First-principles data

Formula	Space group	Functional	Enthalpy of formation [eV/atom]
Na2CdS2	P3m1	r2SCAN+rVV10	-1.1
MgMnF6	R-3	r2SCAN+U	-3.0
K<sub>2</sub>In<sub>2</sub>Te<sub>3</sub>	C2/m, no. 12	r2SCAN+rVV10	-0.9
In<sub>31</sub>CrTe<sub>16</sub>S<sub>32</sub>	Cm, no. 8	r2SCAN+rVV10	-0.6